Computed values

Compound & System & Theory & Remark & Result \\
\hline
isolated Se⁰–Sn⁰ atom pair & lowest state found, referenced to the free atoms & scalar-relativistic LDA & not checked against measurements & two-body interaction energy at 0.3 Å separation 10149.1 eV; two-body interaction energy at 0.35 Å separation 6865.8 eV; two-body interaction energy at 0.4 Å separation 4856.8 eV; two-body interaction energy at 0.45 Å separation 3419.2 eV; two-body interaction energy at 0.5 Å separation 2458.0 eV; two-body interaction energy at 0.6 Å separation 1379.5 eV \\
isolated Y⁰–Ru⁰ atom pair & lowest state found, referenced to the free atoms & scalar-relativistic PBE0 & not checked against measurements & two-body interaction energy at 1.3 Å separation 36.91 eV; two-body interaction energy at 1.4 Å separation 20.00 eV; two-body interaction energy at 1.5 Å separation 9.572 eV; two-body interaction energy at 1.6 Å separation 3.296 eV; two-body interaction energy at 1.8 Å separation -2.198 eV; two-body interaction energy at 2 Å separation -3.432 eV \\
isolated He⁰–Te⁰ atom pair & lowest state found, referenced to the free atoms & scalar-relativistic ωB97M-V & not checked against measurements & two-body interaction energy at 2.4 Å separation 0.321 eV; two-body interaction energy at 2.6 Å separation 0.162 eV; two-body interaction energy at 2.8 Å separation 0.079 eV; two-body interaction energy at 3 Å separation 0.037 eV \\
an isolated pair of neutral Zn and Te atoms & lowest electronic state found, relative to the separate atoms & scalar-relativistic Hartree-Fock & not checked against measurements & two-body interaction energy at 0.3 Å separation 9502.9 eV; two-body interaction energy at 0.35 Å separation 6388.2 eV; two-body interaction energy at 0.4 Å separation 4501.8 eV; two-body interaction energy at 0.45 Å separation 3194.2 eV; two-body interaction energy at 0.5 Å separation 2275.2 eV; two-body interaction energy at 0.6 Å separation 1245.9 eV \\
an isolated pair of neutral Si and Sb atoms & lowest electronic state found, relative to the separate atoms & scalar-relativistic CCSD(T) & not checked against measurements & two-body interaction energy at 2.2 Å separation -2.476 eV \\
an isolated pair of neutral Ne and Ru atoms & lowest electronic state found, relative to the separate atoms & scalar-relativistic Hartree-Fock & not checked against measurements & two-body interaction energy at 0.2 Å separation 8291.9 eV; two-body interaction energy at 0.25 Å separation 5129.1 eV; two-body interaction energy at 0.3 Å separation 3339.0 eV; two-body interaction energy at 0.35 Å separation 2285.5 eV; two-body interaction energy at 0.4 Å separation 1633.1 eV; two-body interaction energy at 0.45 Å separation 1198.3 eV \\
isolated C⁰–Cl⁰ atom pair & lowest state found, referenced to the free atoms & scalar-relativistic CCSD(T) & not checked against measurements & two-body interaction energy at 0.8 Å separation 68.05 eV; two-body interaction energy at 0.9 Å separation 37.94 eV; two-body interaction energy at 1 Å separation 19.64 eV; two-body interaction energy at 1.1 Å separation 8.824 eV; two-body interaction energy at 1.2 Å separation 2.567 eV; two-body interaction energy at 1.3 Å separation -0.946 eV \\
an isolated pair of neutral K and Ag atoms & lowest electronic state found, relative to the separate atoms & scalar-relativistic CCSD(T) & not checked against measurements & two-body interaction energy at 1.3 Å separation 36.56 eV; two-body interaction energy at 1.4 Å separation 24.36 eV; two-body interaction energy at 1.5 Å separation 16.17 eV; two-body interaction energy at 1.6 Å separation 10.66 eV; two-body interaction energy at 1.8 Å separation 4.423 eV; two-body interaction energy at 2 Å separation 1.432 eV \\
an isolated pair of neutral Ge and Sn atoms & lowest electronic state found, relative to the separate atoms & scalar-relativistic r2SCAN & not checked against measurements & two-body interaction energy at 2.2 Å separation -2.116 eV \\
isolated K⁰–Ga⁰ atom pair & lowest state found, referenced to the free atoms & scalar-relativistic r2SCAN & not checked against measurements & two-body interaction energy at 0.2 Å separation 10943.8 eV; two-body interaction energy at 0.25 Å separation 6694.7 eV; two-body interaction energy at 0.3 Å separation 4316.1 eV; two-body interaction energy at 0.35 Å separation 2932.5 eV; two-body interaction energy at 0.4 Å separation 2088.4 eV; two-body interaction energy at 0.45 Å separation 1536.3 eV \\
isolated Be⁰–Ni⁰ atom pair & lowest state found, referenced to the free atoms & scalar-relativistic MP2 & not checked against measurements; far from CCSD(T), as second order isn't enough & two-body interaction energy at 1.6 Å separation -3.587 eV \\
isolated Ar⁰–Nb⁰ atom pair & lowest state found, referenced to the free atoms & scalar-relativistic PBE0 & not checked against measurements & two-body interaction energy at 0.6 Å separation 784.7 eV; two-body interaction energy at 0.7 Å separation 487.1 eV; two-body interaction energy at 0.8 Å separation 309.8 eV; two-body interaction energy at 0.9 Å separation 197.3 eV; two-body interaction energy at 1 Å separation 127.8 eV; two-body interaction energy at 1.1 Å separation 85.34 eV \\
isolated Sr⁰–Y⁰ atom pair & lowest state found, referenced to the free atoms & scalar-relativistic Hartree-Fock & not checked against measurements & two-body interaction energy at 1.3 Å separation 71.01 eV; two-body interaction energy at 1.4 Å separation 50.40 eV; two-body interaction energy at 1.5 Å separation 36.10 eV; two-body interaction energy at 1.6 Å separation 26.10 eV; two-body interaction energy at 1.8 Å separation 13.99 eV; two-body interaction energy at 2 Å separation 7.694 eV \\
isolated Ca⁰–Se⁰ atom pair & lowest state found, referenced to the free atoms & scalar-relativistic CCSD(T) & not checked against measurements & two-body interaction energy at 1.6 Å separation 10.96 eV; two-body interaction energy at 1.8 Å separation 3.380 eV; two-body interaction energy at 2 Å separation -0.463 eV; two-body interaction energy at 2.2 Å separation -2.178 eV \\
isolated Mn⁰–Co⁰ atom pair & lowest state found, referenced to the free atoms & scalar-relativistic PBE0 & not checked against measurements & two-body interaction energy at 0.6 Å separation 563.4 eV; two-body interaction energy at 0.7 Å separation 305.1 eV; two-body interaction energy at 0.8 Å separation 174.8 eV; two-body interaction energy at 0.9 Å separation 102.2 eV; two-body interaction energy at 1 Å separation 59.46 eV; two-body interaction energy at 1.1 Å separation 34.50 eV \\
isolated Kr⁰–Xe⁰ atom pair & lowest state found, referenced to the free atoms & scalar-relativistic MP2 & the same calculation in r2SCAN missed its lab check on noble gases' repulsion below 80 eV & two-body interaction energy at 1.1 Å separation 180.4 eV; two-body interaction energy at 1.2 Å separation 128.0 eV; two-body interaction energy at 1.3 Å separation 91.53 eV; two-body interaction energy at 1.4 Å separation 65.99 eV; two-body interaction energy at 1.5 Å separation 48.42 eV; two-body interaction energy at 1.6 Å separation 36.29 eV \\
isolated Ne⁰–W⁰ atom pair & lowest state found, referenced to the free atoms & scalar-relativistic Hartree-Fock & not checked against measurements & two-body interaction energy at 0.6 Å separation 589.4 eV; two-body interaction energy at 0.7 Å separation 333.5 eV \\
isolated V⁰–In⁰ atom pair & lowest state found, referenced to the free atoms & scalar-relativistic CCSD(T) & not checked against measurements; less sure, as one determinant describes the pair poorly & two-body interaction energy at 1.6 Å separation 13.86 eV \\
an isolated pair of neutral Na and Rb atoms & lowest electronic state found, relative to the separate atoms & scalar-relativistic LDA & not checked against measurements & two-body interaction energy at 0.5 Å separation 852.5 eV; two-body interaction energy at 0.6 Å separation 497.7 eV; two-body interaction energy at 0.7 Å separation 293.2 eV; two-body interaction energy at 0.8 Å separation 179.5 eV; two-body interaction energy at 0.9 Å separation 115.9 eV; two-body interaction energy at 1 Å separation 78.48 eV \\
an isolated pair of neutral Kr and Ba atoms & lowest electronic state found, relative to the separate atoms & scalar-relativistic MP2 & not checked against measurements & two-body interaction energy at 2.6 Å separation 1.481 eV; two-body interaction energy at 2.8 Å separation 0.804 eV; two-body interaction energy at 3 Å separation 0.464 eV; two-body interaction energy at 3.25 Å separation 0.262 eV; two-body interaction energy at 3.5 Å separation 0.162 eV; two-body interaction energy at 3.75 Å separation 0.100 eV \\
an isolated pair of neutral Mn and Pt atoms & lowest electronic state found, relative to the separate atoms & scalar-relativistic r2SCAN & not checked against measurements; lacks spin-orbit coupling, which matters here & two-body interaction energy at 1 Å separation 145.1 eV; two-body interaction energy at 1.1 Å separation 88.09 eV; two-body interaction energy at 1.2 Å separation 53.65 eV; two-body interaction energy at 1.3 Å separation 32.52 eV; two-body interaction energy at 1.4 Å separation 19.44 eV; two-body interaction energy at 1.5 Å separation 10.53 eV \\
isolated Nb⁰–Lu⁰ atom pair & lowest state found, referenced to the free atoms & scalar-relativistic Hartree-Fock & not checked against measurements & two-body interaction energy at 1.4 Å separation 37.90 eV; two-body interaction energy at 1.5 Å separation 24.84 eV; two-body interaction energy at 1.6 Å separation 16.38 eV; two-body interaction energy at 1.8 Å separation 7.439 eV; two-body interaction energy at 2 Å separation 3.300 eV; two-body interaction energy at 2.2 Å separation 1.042 eV \\
an isolated pair of neutral Sc and Rh atoms & lowest electronic state found, relative to the separate atoms & scalar-relativistic LDA & not checked against measurements & two-body interaction energy at 0.6 Å separation 921.1 eV; two-body interaction energy at 0.7 Å separation 522.6 eV; two-body interaction energy at 0.8 Å separation 294.7 eV; two-body interaction energy at 0.9 Å separation 169.8 eV; two-body interaction energy at 1 Å separation 99.23 eV; two-body interaction energy at 1.1 Å separation 57.32 eV \\
an isolated pair of neutral H and Cd atoms & lowest electronic state found, relative to the separate atoms & scalar-relativistic ωB97M-V & not checked against measurements & two-body interaction energy at 0.6 Å separation 61.63 eV; two-body interaction energy at 0.7 Å separation 36.15 eV; two-body interaction energy at 0.8 Å separation 21.91 eV; two-body interaction energy at 0.9 Å separation 13.37 eV; two-body interaction energy at 1 Å separation 8.004 eV; two-body interaction energy at 1.1 Å separation 4.549 eV \\